Computed values

BaAgPSe₃ (space group P2₁/m) by DFT (PBEsol) (remark: without LO-TO splitting) -> highest-frequency Γ mode without LO–TO splitting 319 cm^-1